Compound, Symmetry, System, Functional, Remark, Result
CdI2-type germanium diiodide, -, -, r2SCAN+rVV10, -, rms displacement along one axis at 298 K (Ge) 0.162 Å; rms displacement along one axis at 298 K (I) 0.140 Å
monoclinic PTO, #11, T/K = 300, r2SCAN meta-GGA, -, frequency below which heat is carried (50%) 53 cm-1; frequency below which heat is carried (90%) 392 cm-1
triclinic ZnInAlTeSe3, #1, T/K = 300, r2SCAN+rVV10, -, cubic forces at classical thermal displacements percent of harmonic 19; four phonon percent of heat carrying phonons scattering 8; tunnelling percent of conductivity 1
orthorhombic YNbPd2Sn2, #31, -, HSE06 with spin–orbit coupling, -, undoped Seebeck coefficient with scattering by density of states (300 K) -247 μV/K; undoped Seebeck coefficient with scattering by density of states (600 K) -208 μV/K; undoped Seebeck coefficient with scattering by density of states (900 K) -185 μV/K
ZnTa2O6, C2/m, electrons, HSE06 with spin–orbit coupling, -, highest power factor over relaxation time (300 K) 37 ×10¹⁰ W/(m K² s); highest power factor over relaxation time (600 K) 53 ×10¹⁰ W/(m K² s); highest power factor over relaxation time (900 K) 55 ×10¹⁰ W/(m K² s)
rhombohedral lithium hexafluoroarsenate, #148, T/K = 300, r2SCAN meta-GGA, -, lattice thermal conductivity (a) 1.9 W/(m K); lattice thermal conductivity (b) 1.9 W/(m K); lattice thermal conductivity (c) 2.1 W/(m K)
tetragonal BaZnPF, #129, -, r2SCAN with spin–orbit coupling, "The undoped crystal's own electrons and holes change the coefficient by 10 μV/K or more up to 10¹⁸ per cm³ at 600 K and up to 10¹⁹ at 900 K, and the second set's often at heavier doping and lower temperature too. Those values hang on the gap, and on giving electrons and holes the same relaxation time. r2SCAN usually makes a gap too narrow. HSE06 gives these bands a gap of 1.19 eV", undoped Seebeck coefficient (600 K) -263 μV/K; undoped Seebeck coefficient (900 K) -166 μV/K
monoclinic ferrous carbonate, #15, -, r2SCAN+U, -, highest phonon frequency 1559 cm-1; highest longitudinal phonon frequency at gamma 1559 cm-1; mean phonon frequency 557 cm-1; Debye temperature of the mean phonon frequency 1068 K; widest phonon gap 276 cm-1; zero point energy 103.6 meV/atom